DFT results

Compound; Space group; Case; Theory; Theoretical band gap [eV]; experimental value
rocksalt rubidium bromide; -; -2% strain applied along the [001] axis; LDA; 3.91; unstrained RbBr (NaCl structure, Fm-3m): band gap 7.2 eV
niobium tungsten vanadium oxide (Nb2WVO8); Cmm2; -; LDA; 0.00; -